Computed values

At the TASK level, In on Al's site near the interface of amorphous Al2O3 on bixbyite In2O3(001) (1.4 Å into the amorphous Al2O3 from interface 1, at a site bonded to 4 O) (remark: one site in one model; shallow levels aren't counted) shows a stable charge across the gap of bixbyite In2O3 of 0.00 e.